Simulation summary

m-hafnia, complex of a magnesium atom occupying a hafnium lattice site and a copper interstitial defect, charge +2, spin 1/2, about C1 symmetry, nucleus: Hf with 7 O at 2.06 to 2.18 Å, 2.17 Å from the atom with the most spin
functional: HSE
remark: hardly checked against measurements for such a metal; the isotropic part lacks core polarization
isotropic component of the ¹⁷⁷Hf hyperfine tensor: -17.4 MHz
dipolar ¹⁷⁷Hf hyperfine coupling constant T (A∥ = a_iso + 2T): -0.74 MHz

HfZrO4 (Pc), Sr on Hf's site next to interstitial H, polar orthorhombic phase, Hf and Zr in alternate (001) planes, charge 0, spin 1/2, about C1 symmetry, nucleus: Hf with 7 O at 2.03 to 2.25 Å, 2.09 Å from the atom with the most spin
functional: HSE
remark: this charge is never the stable one; the isotropic part lacks core polarization
isotropic component of the ¹⁷⁷Hf hyperfine tensor: -25.7 MHz
dipolar ¹⁷⁷Hf hyperfine coupling constant T (A∥ = a_iso + 2T): -0.85 MHz